* CuPd2Pt (space group P4/mmm): PBEsol elastic Debye temperature 302.2 K
* CoFeTaTi (space group F-43m): PBEsol elastic Debye temperature 364.1 K
* Ga2MgS2Se2 (space group P1): HSE06 elastic Debye temperature 275.4 K
* Nb4Cu3Rh (space group Pmmm): PBEsol elastic Debye temperature 351.3 K
* CrNb11 (space group Cmmm): r2SCAN elastic Debye temperature 200.0 K
* SrBa2Cl6 (space group P-62m): PBEsol elastic Debye temperature 235.9 K
* GaCuSiTe4 (space group I-4): r2SCAN elastic Debye temperature 216.0 K
* CaCuAs (space group P-6m2): r2SCAN elastic Debye temperature 361.8 K
* AlCa2Ba (space group Cmcm), on the lattice of BaCa2Sn: r2SCAN elastic Debye temperature 192.7 K
* B4P2AsSb (space group P3m1): r2SCAN elastic Debye temperature 737.3 K
* CuAgBiO3 (space group Pc): r2SCAN elastic Debye temperature 253.3 K
* In6P4SbAs (space group C222): PBEsol elastic Debye temperature 257.4 K
* Ga2In3PAs4 (space group Cm): PET-OMAD-S (machine-learned potential) elastic Debye temperature 265.4 K
* TaSc2C2 (space group C2/c): HSE06 elastic Debye temperature 567.4 K
* In2B4PSb5 (space group Cm): PET-OMat-S (machine-learned potential) elastic Debye temperature 302.2 K
* Al2CS (space group P-4m2): PBEsol elastic Debye temperature 665.1 K